Computed values

Calculations on Rb₂I₃BrF₂ in I4mm with DFT (PBEsol) yield a lowest optical phonon frequency at Γ (imaginary shown as negative) of 29.92 cm^-1. With MEAM (force field), we obtain for AlFe₇ in I4/mmm (+1.2% biaxial strain in the (001) plane) an elastic strain energy of 2.255 meV atom⁻¹ and an average in-plane stress (tensile positive) of 2.554 GPa. Calculations on VCu₂NaSe₄ in P4̄2m with vdW-DF3-opt1 (remark: doubtful) yield an average electron effective mass of 2.72 m_e. Calculations on VRh in P4/mmm (at 9 GPa) with rMS-RPBEl yield an electronic density of states near the Fermi level (within about 0.2 eV) of 1.012 states/eV per atom and a mean carrier speed at the Fermi energy of 4.617 10⁵ m/s.